DFT results

compound, symmetry, functional, result, observed
Hg4As2ICl, "Pmma, orthorhombic", r2SCAN+D4, density 7.16 g/cm³; energy above competing phases 31 meV/atom, -
NaAcSb2, "P2_1/m, monoclinic", r2SCAN+rVV10, density 6.52 g/cm³; energy above competing phases 22 meV/atom; cohesive energy 3.59 eV/atom; states at Fermi level 0.10 per eV per atom, -
Na2Sr2PbO5, "Cm, monoclinic", r2SCAN, density 5.68 g/cm³; energy above competing phases 42 meV/atom; cohesive energy 4.32 eV/atom, -
Li2SeO4·H2O, "P2_1, monoclinic", r2SCAN, density 2.60 g/cm³; energy above competing phases 2 meV/atom; cohesive energy 3.87 eV/atom, density = 2.565 g/cm³
PbHgP2Se6, "P-1, triclinic", r2SCAN, density 5.66 g/cm³; energy above competing phases 6 meV/atom; cohesive energy 2.82 eV/atom, -
BaCu2SnSe4, Ama2, r2SCAN, density 5.43 g/cm³; energy above competing phases -1 meV/atom; cohesive energy 3.78 eV/atom, "density = 5.555 g/cm³ (orthorhombic, calculated from X-ray cell)"
LiMgAgZn, "F-43m, cubic", r2SCAN, density 5.15 g/cm³; energy above competing phases 66 meV/atom; cohesive energy 2.05 eV/atom; states at Fermi level 0.28 per eV per atom, -
MgHgO2, "R-3m, rhombohedral", r2SCAN, density 8.00 g/cm³; energy above competing phases -2 meV/atom; cohesive energy 3.65 eV/atom, -